GGA-PBEsol predicts that an adsorbed Cu atom on the Al termination of C2/m CuAl(11-1) (β = 125° unit cell, top atoms displaced to the lowest-energy structure found in the original surface cell) (remark: not checked against measurements; another, rearranged cut of this plane is lower; this form of the face wouldn't be stable in equilibrium) has an effective formation energy (against the bulk, stoichiometric crystal at 300 °C) of 0.42 eV.
ωB97M-V/SMD//B3LYP-D4 with no outer waters predicts that the reaction [B(OH)3] + HF ⇌ [BF(OH)2] + H2O in aqueous solution (remark: not checked against measurements, and ωB97M-V/SMD's mean absolute error on binding constants is 8.1 log units) has a log10 of the equilibrium constant at 25 °C of 2.5 and a standard Gibbs energy of reaction at 25 °C of -14.5 kJ/mol.
r2SCAN ΔSCF on r2SCAN+rVV10 geometries predicts that an F atom (in C5HF6O2, which has no bond to the surface; bonded to C; one of 6 alike) of reacted hexafluoroacetylacetone (enol) (split into C5HF6O2 (with no bond to the surface) and H (on N)) on β-Si3N4(0001) surface with 6.0 NH2 and 6.0 NH groups per nm² (at a coverage of 0.67/nm²) (remark: not checked against measurements; other products may be lower) has a core-level F 1s binding-energy shift (relative to F bonded to C in gaseous Hhfac, 1.35 Å from its heavy neighbour) of -2.40 eV, an initial-state part of the F 1s shift (relative to F bonded to C in gaseous Hhfac, 1.35 Å from its heavy neighbour) of -1.69 eV and a final-state (screening) part of the F 1s shift (relative to F bonded to C in gaseous Hhfac, 1.35 Å from its heavy neighbour) of -0.71 eV.
optB88-vdW//rev-vdW-DF2 predicts that BF(ads) → B(ads) + F(ads) on Mo(321) with 23.4 B atoms per nm² preadsorbed (slab area 1.11 × 10⁻¹⁴ cm² per cell) (remark: the same calculation in rev-vdW-DF2 missed its lab check on clean surfaces' barriers; the layer has a lower arrangement that the search missed) has an activation barrier from the adsorbed reactant of 1.07 eV and an energy of the transition state less that on the clean surface, both relative to the gas of 0.73 eV.
HSE06 on r2SCAN geometries predicts that an O atom (bonded to 3 In at 2.03 to 2.12 Å) in a-InGaO (In:Ga = 2:1) (quenched structure 1, no defects) (remark: such values missed their lab check; a learned potential made the glass) has a quadrupole coupling C_Q of ¹⁷O of 5.35 MHz.
r2SCAN+rVV10 predicts that a vacuum-separated Hf0.5Zr0.5O2 (001) slab containing 6 cation layers and constructed from the monoclinic structure (space group P21/c) (alternating Hf/Zr layers, NH substituted for O at 2 site(s) per 27 Å² cell on each side) (remark: not checked against measurements; sensitive to the arrangement of H) has a spacing between cation layers 1 and 2 (counted from the face with the higher vacuum level) of 2.548 Å, a spacing between cation layers 2 and 3 (counted from the face with the higher vacuum level) of 2.635 Å, a spacing between cation layers 3 and 4 (counted from the face with the higher vacuum level) of 2.631 Å, a spacing between cation layers 4 and 5 (counted from the face with the higher vacuum level) of 2.628 Å and a spacing between cation layers 5 and 6 (counted from the face with the higher vacuum level) of 2.538 Å.
r2SCAN+rVV10//rev-vdW-DF2 predicts that Mo(N(CH3)2)4 adsorbed on Si-terminated tetragonal MoSi2(112) precovered with 6.1 Cl per nm² (1.65 nm² cell) (remark: the same calculation in rev-vdW-DF2 missed its lab check on clean surfaces; the surface itself rearranges; includes a transfer of charge that depends on the cell, and is probably overstated; the search may have missed a lower arrangement of the layer; may include a further rebuilding of the surface) has an adsorption energy (negative if bound) of -2.10 eV.
LAK predicts that ZrKS2 in No. 166 (r2SCAN-relaxed structure) (remark: the lattice has imaginary phonons at 295 K in one or more functionals) has a mean Fermi velocity of 5.25 ×10⁵ m/s.
HSE06 (partly with r2SCAN force constants) + T-matrix and Boltzmann transport gives Mo on Si's site in diamond cubic Si in Fd-3m (neutral, 2 unpaired electrons, 1e20 defects/cm³) (remark: the same calculation in r2SCAN missed its lab check; leaves out scattering by the defect's spin or reorientation; from a small supercell, whose images affect the defect strongly) a lattice thermal conductivity at 300 K (with only the defect's mass change) of 91.5 W/(m K) and a lattice thermal conductivity at 300 K (with only the defect's force-constant change) of 103 W/(m K).
r²SCAN gives an O atom (bonded to 1 In and 3 Zn; 3.06 Å from the defect) at an O vacancy holding one H (charge -1; as H on metal; the missing O was bonded to 4 Zn; nearest metals Zn at 1.5 Å, Zn at 1.7 Å, In at 2.1 Å, Zn at 2.7 Å and Zn at 3.3 Å) in amorphous In-Ga-Zn oxide (In:Ga:Zn = 1:1:4) (remark: not checked against measurements; a learned potential made the glass; it may ionize in a larger cell; metals trap two of the electrons, and in HSE06 such forms are almost never as stable as charge +1; without the cell's charged background, about 0.2 eV higher per unit of positive charge; with the core hole its sign may differ) an initial-state O 1s binding-energy shift (relative to its element's mean in the defect-free film) of -0.07 eV and an initial-state O 1s binding-energy shift (relative to the same atom without the defect) of 0.16 eV.
r2SCAN ΔSCF on r2SCAN+rVV10 geometries predicts that a surface In atom (bonded to 5 O; 1.2 Å below the surface's top heavy atom; one of 3 alike) of In2O3(111) (bixbyite, fluorinated, bridging F at 3.4 nm⁻²) (remark: its lab check passed, but had no case like this) has a core-level In 3d5/2 binding-energy shift (relative to the substrate's own line) of 0.16 eV, an initial-state part of the In 3d5/2 shift (relative to the substrate's own line) of 0.06 eV and a final-state (screening) part of the In 3d5/2 shift (relative to the substrate's own line) of 0.10 eV.
LAK on r2SCAN geometries predicts that a Zn atom (bonded to 4 O; 2.11 Å from the defect) at an O vacancy (charge 0; the missing O was bonded to 2 In and 2 Zn; nearest metals In at 1.6 Å, Zn at 1.8 Å, Zn at 2.1 Å, In at 2.3 Å and Ga at 3.7 Å) in non-crystalline In–Ga–Zn oxide with [In]:[Ga]:[Zn] = 5:1:6 (remark: such values missed their lab check; a learned potential made the glass) has a quadrupole coupling C_Q of ⁶⁷Zn of -7.1 MHz.
r2SCAN on HSE06 geometries predicts that the Ni_{i} defect in 4H-SiC (4H polytype, charge +2, spin 1, about C3v symmetry, nucleus: C with 4 Si at 1.91 to 1.95 Å and 1 Ni at 2.26 Å, 2.26 Å from the atom with the most spin, mean of 3 alike) (remark: in a test radical the isotropic part was over 25% off the all-electron value) has an isotropic ¹³C hyperfine coupling a of 24.2 MHz and an axial ¹³C hyperfine coupling b (A∥ = a + 2b) of 5.86 MHz.
rev-vdW-DF2//r2SCAN+rVV10 predicts that gaseous GaF2Br (remark: only r2SCAN+rVV10 has a lab check's verdict) has a dimerisation energy (per dimer, negative if bound) of -1.46 eV.
rev-vdW-DF2//r2SCAN+rVV10 gives HCl adsorbed on hydroxylated α-Al2O3(1-102), with 4.1 terminal OH and 4.1 bridging OH per nm² (coverage 0.82 per nm², reacted: split into Cl (on Al) and H (on O), 1 Cl-H bond opened) (remark: not checked against measurements) a reactive adsorption energy from the gas (negative if exothermic) of -1.86 eV.
LAK on r2SCAN geometries gives an O atom (bonded to 2 In, 1 Ga and 1 Zn; 3.90 Å from the defect) at an O vacancy (charge +2; the missing O was bonded to 2 In and 1 Ga; nearest metals Ga at 2.1 Å, In at 2.4 Å, In at 2.8 Å, Ga at 3.5 Å and In at 3.8 Å) in melt-quenched amorphous InGaZnO4 (quench rate 270 K/ps) (remark: such values missed their lab check; a learned potential made the glass; includes a lasting rearrangement of the glass) a quadrupole coupling C_Q of ¹⁷O of -3.74 MHz.